The (O_i + C_i) complex in 4H-SiC (4H polytype, charge -1, spin 1/2, about Cs symmetry, nucleus: C with 4 Si at 1.83 to 1.94 Å, 3.13 Å from the atom with the most spin, mean of 2 alike) was studied in HSE06, where its smallest-magnitude principal value of the ¹³C hyperfine tensor equals 21.3 MHz, its A(¹³C) principal value (second largest in magnitude) equals 21.6 MHz, its principal ¹³C hyperfine coupling constant of largest magnitude equals 28.6 MHz and its core spin-polarisation contribution to the ¹³C Fermi contact term equals -1.81 MHz.
Within HSE06, a Cl_C center in cubic diamond (C) (charge +1, spin 1, about C2v symmetry, nucleus: C with 4 C at 1.53 to 1.56 Å, 2.55 Å from the atom with the most spin, mean of 2 alike) is found to have a smallest-magnitude principal value of the ¹³C hyperfine tensor of 6.64 MHz, an A(¹³C) principal value (second largest in magnitude) of 7.92 MHz, a principal ¹³C hyperfine coupling constant of largest magnitude of 8.22 MHz and a core spin-polarisation contribution to the ¹³C Fermi contact term of -0.79 MHz.